When an O atom (bonded to 1 In, 1 Ga and 2 Zn; 3.25 Å from the defect) at an O vacancy holding two H (charge 0; as one H on metal and a hydroxyl; the missing O was bonded to 3 In; nearest metals In at 2.0 Å, In at 2.1 Å, In at 2.3 Å, Zn at 3.0 Å and Zn at 3.2 Å) in InGaZnO4 in the amorphous state is calculated with r²SCAN (remark: such values missed their lab check; a learned potential made the glass; it may ionize in a larger cell; includes a lasting rearrangement of the glass), the quadrupole coupling C_Q of ¹⁷O is 1.57 MHz and the field-gradient asymmetry η is 0.42.